DFT results

formula; space group; system; method; remark; result
In5GaPAs5; P3m1, trigonal; -0.75% equibiaxial strain in (0001); DFT (PBEsol); -; strain component in the direction normal to (0001) 0.447 %
ZrTa2IrSi4; Pm, monoclinic; -; DFT (LDA); doubtful: it includes the strain energy of another functional's geometry; enthalpy of formation -0.5 eV per atom
alpha-NaAlO2; -; +2.4% biaxial strain parallel to (0001), zero out-of-plane strain; GLLB-SC; doubtful; reciprocal of the direction-averaged inverse hole effective mass 3.099 m0
Li2InAl; Fm-3m; -; PET-MAD-S 1.6 (machine-learned potential); without LO-TO splitting; highest phonon wavenumber at q = 0 (without LO–TO splitting) 350 cm^-1
Ni2AgCuAl2; Amm2, orthorhombic; +3.6% equibiaxial strain in (001); AM05; -; "density of electronic states g(E) within roughly 0.2 eV on either side of the Fermi level 0.408 states/eV per atom; strain-induced change in total energy 32.17 meV per atom; mean in-plane stress (negative in compression) 8.491 GPa"
Li2NbBiO6; R-3, rhombohedral; -1% equibiaxial strain in (11-20); DFT (PBEsol); -; "cell parameter along the c axis 14.16 Å; mass per unit volume 6.186 g/cm³; mean nearest-neighbour distance 1.954 Å; shortest O nearest-neighbour distance 1.931 Å; first-shell O bond distance (max.) 2.103 Å; strain component in the direction normal to (11-20) 0.671 %"
Sc2Ge2Te5; P-3m1, trigonal; -; rev-vdW-DF2; doubtful; reciprocal of the direction-averaged inverse hole effective mass 0.646 m0
MgZnHf2O6; R3; -2.4% biaxial strain in the (0001) plane; DFT (r2SCAN); doubtful; "reciprocal of the direction-averaged inverse hole effective mass 2.023 m0; strain-induced change in total energy 17.38 meV per atom"